Simulation summary

Crystal  Case  Theory  Remark  Shift in adsorption energy vs. the clean surface (positive if weaker) [eV]
CH3CH(CH3)OH on Rh(111) + 2.5 Me-amd/nm² precoverage  1.57 nm² cell, Me-amd: N,N'-dimethylacetamidinate  optB88-vdW//rev-vdW-DF2  the same calculation in rev-vdW-DF2 missed its lab check on clean surfaces; the clean surface's cell may differ in width; it binds differently on the clean surface  -0.12
MoO2I(ads) on O-precovered Mo(110) with an O areal density of 6.2 × 10^14 cm⁻²  surface cell area 1.12 nm²  r2SCAN+rVV10//rev-vdW-DF2  the same calculation in rev-vdW-DF2 missed its lab check on clean surfaces; the layer rearranges into a higher form than its reference, and a lower one may exist; a bond is so stretched that an adsorbate may be little more than its pieces; an adsorbed state may be short-lived  1.53
Ru(CH2CHCH2)2(cod) adsorbed on Ru(0001) precovered with 1.9 CH2CHCH2 per nm²  1.59 nm² cell, cod: 1,5-cyclooctadiene  rev-vdW-DF2  this method missed its lab check on clean surfaces; it may split as it lands  0.19
Ni(CH2CHCH2)2 adsorbed on the mixed nickel/silicon-terminated (111) face of NiSi already covered with 5.2 CH3 species per square nanometer  surface cell area 1.16 nm²  RPBE//rev-vdW-DF2  the same calculation in rev-vdW-DF2 missed its lab check on clean surfaces; it binds differently on the clean surface  2.13
SiH3N(CH3)2 adsorbed on the Si-terminated Mo3Si(110) surface pre-covered by 5.9 I nm⁻²  surface cell area 1.35 nm²  optB88-vdW//rev-vdW-DF2  the same calculation in rev-vdW-DF2 missed its lab check on clean surfaces; it binds differently on the clean surface  1.59
IrCl(CO)3 adsorbed on the mixed aluminum/iridium-terminated (110) face of IrAl already covered with 3.9 C2H5 species per square nanometer  surface cell area 1.02 nm²  optB88-vdW//rev-vdW-DF2  the same calculation in rev-vdW-DF2 missed its lab check on clean surfaces; an adsorbed state may be short-lived; it may split as it lands  0.18
BH3 adsorbed on Ir(111) precovered with 1.9 acac per nm²  1.61 nm² cell, acac: acetylacetonate  RPBE//rev-vdW-DF2  the same calculation in rev-vdW-DF2 missed its lab check on clean surfaces; the clean surface's cell may differ in width  0.27
HI adsorbed on Si-terminated tetragonal MoSi2(112) precovered with 5.6 I per nm²  1.24 nm² cell  rev-vdW-DF2  this method missed its lab check on clean surfaces; the surface itself rearranges; an adsorbed state may be short-lived; the search may have missed a lower arrangement of the layer  0.10
Co(CO)2 adsorbed on the mixed aluminum/cobalt-terminated (110) face of CoAl already covered with 6.6 CO species per square nanometer  surface cell area 0.91 nm²  rev-vdW-DF2  this method missed its lab check on clean surfaces; the program warned about an electronic state; the layer rearranges into a higher form than its reference, and a lower one may exist; a ligand is bound by another atom than usual  1.12
AlH3(N(CH3)3) adsorbed on Al/Sc-terminated Al3Sc(111) precovered with 2.5 (MeCp) per nm²  surface cell area 2.03 nm²  r2SCAN+rVV10//rev-vdW-DF2  the same calculation in rev-vdW-DF2 missed its lab check on clean surfaces; the surface itself rearranges; the layer rearranges into a higher form than its reference, and a lower one may exist; it may split as it lands; an adsorbed state may be short-lived; may include a further rebuilding of the surface; the clean surface's cell may differ in width; it binds differently on the clean surface  0.69
TaCl5 adsorbed on the Si-terminated TaSi2(10-12) surface pre-covered by 7.9 Cl nm⁻²  surface cell area 1.53 nm²  r2SCAN+rVV10//rev-vdW-DF2  the same calculation in rev-vdW-DF2 missed its lab check on clean surfaces; the surface itself rearranges; the layer rearranges into a lower form than its reference; may include a further rebuilding of the surface; the clean surface was searched harder than the layer; it binds differently on the clean surface  1.40
SiH3Cl adsorbed on Si-terminated C54-TiSi2(111) precovered with 15.4 F per nm²  1.36 nm² cell  RPBE//rev-vdW-DF2  the same calculation in rev-vdW-DF2 missed its lab check on clean surfaces; the surface itself rearranges; the layer rearranges into a lower form than its reference; a pose with a barely broken bond is lower; an adsorbed state may be short-lived; the layer has a lower arrangement that the search missed; may include a further rebuilding of the surface  -0.05
SiH4 adsorbed on the mixed cobalt/silicon-terminated (100) face of CoSi already covered with 4.3 PF3 species per square nanometer  surface cell area 1.17 nm²  optB88-vdW//rev-vdW-DF2  the same calculation in rev-vdW-DF2 missed its lab check on clean surfaces; it may split as it lands  -0.06
Al(CH3)2* on Al-terminated Al3Ti(110) precovered with 17.1 Al*/nm²  surface cell area 1.4 nm²  r2SCAN+rVV10//rev-vdW-DF2  the same calculation in rev-vdW-DF2 missed its lab check on clean surfaces; an adsorbed state may be short-lived  0.27
Ni(CH2CHCH2)(CH2CCH2) on Ni-terminated δ-Ni2Si(100) (b < a < c setting) with 8.6 SiCl nm⁻² preadsorbed  surface cell area 1.05 nm²  optB88-vdW//rev-vdW-DF2  the same calculation in rev-vdW-DF2 missed its lab check on clean surfaces; the surface itself rearranges; the layer rearranges into a lower form than its reference; an adsorbed state may be short-lived; it binds differently on the clean surface  3.08
SiH3N(CH3)2 on Si-terminated NiSi2(111) with 5.2 preadsorbed CH2CHCH2 per nm²  surface cell area 1.15 nm²  rev-vdW-DF2  this method missed its lab check on clean surfaces; the surface itself rearranges; the layer has a lower arrangement that the search missed; the search may have missed a lower arrangement of the layer; it binds differently on the clean surface  0.42
NiCp(NO) adsorbed on Al/Ni-terminated NiAl(110) precovered with 3.0 (Cp) per nm²  surface cell area 1.64 nm²  RPBE//rev-vdW-DF2  the same calculation in rev-vdW-DF2 missed its lab check on clean surfaces; the clean surface's cell may differ in width  1.04
SiH3N(CH3)2 adsorbed on the Si-terminated NbSi2(10-12) surface pre-covered by 6.5 Br nm⁻²  surface cell area 1.53 nm²  optB88-vdW//rev-vdW-DF2  the same calculation in rev-vdW-DF2 missed its lab check on clean surfaces; the surface itself rearranges; an adsorbed state may be short-lived; it may split as it lands; it binds differently on the clean surface  0.98
SiHCl2 adsorbed on Si-terminated IrSi(011) (axes b < a < c) precovered with 4.4 PF3 per nm²  surface cell area 1.57 nm²  optB88-vdW//rev-vdW-DF2  the same calculation in rev-vdW-DF2 missed its lab check on clean surfaces; an adsorbed state may be short-lived  1.45
Si3H8 adsorbed on Ru/Si-terminated CsCl-type RuSi(110) precovered with 7.2 Cl per nm²  0.97 nm² cell  optB88-vdW//rev-vdW-DF2  the same calculation in rev-vdW-DF2 missed its lab check on clean surfaces; the surface itself rearranges; the layer rearranges into a higher form than its reference, and a lower one may exist; it may split as it lands; an adsorbate has partly split; the clean surface was searched harder than the layer  1.36
Al(CH3)3 adsorbed on the Al-terminated RuAl(100) surface pre-covered by 14.9 F nm⁻²  surface cell area 1.07 nm²  RPBE//rev-vdW-DF2  the same calculation in rev-vdW-DF2 missed its lab check on clean surfaces; the surface itself rearranges; it binds differently on the clean surface  0.53
Al(C2H5)3 on the Al/Rh-terminated (110) surface of RhAl at an initial Cl coverage of 5.9 atoms nm⁻²  surface cell area 1.01 nm²  rev-vdW-DF2  this method missed its lab check on clean surfaces; the layer rearranges into a higher form than its reference, and a lower one may exist; it may split as it lands; it binds differently on the clean surface  0.67
WBr5 adsorbed on Si-terminated tetragonal WSi2(112) precovered with 6.4 Cl per nm²  1.24 nm² cell  optB88-vdW//rev-vdW-DF2  the same calculation in rev-vdW-DF2 missed its lab check on clean surfaces; the surface itself rearranges; the layer rearranges into a higher form than its reference, and a lower one may exist; the layer has a lower arrangement that the search missed; may include a further rebuilding of the surface; it binds differently on the clean surface  2.53
HI adsorbed on Al-terminated Al3Ta(110) precovered with 6.5 I per nm²  1.4 nm² cell  RPBE//rev-vdW-DF2  the same calculation in rev-vdW-DF2 missed its lab check on clean surfaces; an adsorbed state may be short-lived; the layer has a lower arrangement that the search missed  0.04